{"compound": "rupture of the Sc-N linkage in the ScF2(H2O)-NHSc(OH)2(H2O) cluster (a model of ScN) by H2O2 with its O-O bond intact, in water", "system": "microsolvated by 3 extra waters, 1 mol/L etchant, metal binds the entering ligand first", "method": "r2SCAN-D4/SMD//B3LYP-D4", "remark": "this method missed its lab check; the metal has fewer neighbors than in many solids, so may react far more easily than its film; the metal may hold too few waters; ωB97M-V's barriers on metals are below measured ones; forms with a further bridge, which can be much lower, were left out", "effective activation Gibbs energy at 25 °C (maximum rise above the lowest preceding minimum, reactants included) [kJ mol⁻¹]": 33.7, "log10(k_Eyring/s⁻¹) per bond at 25 °C with 1 mol/L etchant": 6.9}